{"compound": "Re substituting for Mo at the Σ5 (310)[001] symmetric tilt grain boundary in bcc Mo", "system": "one Re atom per 0.31 nm² of boundary, pulled along its normal at 0 K with the lateral lattice held, 52-site bicrystal 5.2 Å across at its narrowest with boundaries 13 Å apart, strain counted from the clean bicrystal's length, tension positive", "method": "RPBE", "normal stress σ_n (ε = 0%) [GPa]": -0.2, "normal stress σ_n (ε = 3%) [GPa]": 10.3, "normal stress σ_n (ε = 6%) [GPa]": 18.6, "normal stress σ_n (ε = 9%) [GPa]": 24.4, "normal stress σ_n (ε = 12%) [GPa]": 24.4, "normal stress σ_n (ε = 12.75%) [GPa]": 24.5}
{"compound": "Σ5 (210)[001] symmetric tilt grain boundary in fcc Cu", "system": "pulled along its normal at 0 K with the lateral lattice held, 30-site bicrystal 3.6 Å across at its narrowest with boundaries 12 Å apart, 450 eV cutoff, strain counted from the clean bicrystal's length, tension positive", "method": "RPBE", "remark": "not fully relaxed", "normal stress σ_n (ε = 18.75%) [GPa]": 9.6, "normal stress σ_n (ε = 19.5%) [GPa]": 9.9, "normal stress σ_n (ε = 21%) [GPa]": 9.8}